First-principles data

r2SCAN+D4 run on hexagonal HfPo2 (P63mc, #186) finished: density ρ = 9.66 g/cm^3, E_hull (compound itself excluded from the hull) = -130 meV/atom, density of states at the Fermi level = 0.29 per eV per atom
DFT (r2SCAN) run on Mg11As4Se5 (C2/m) finished: formation enthalpy = -1.10 eV/atom
DFT (PBEsol) run on hexagonal TaNi2Be (P63/mmc, #194), (10-16) surface plane, spin polarisation off finished: WF = 4.29 eV
DFT (r2SCAN) run on tetragonal Sc2Hf2ZrN5 (I4/mmm, #139), (001) surface plane finished: surface energy = 1.54 J/m²